DFT results

At the DFT-PBEsol level, B3 BeS (+2% biaxial strain in the (110) plane) shows a volume per atom of 15 Å^3/atom.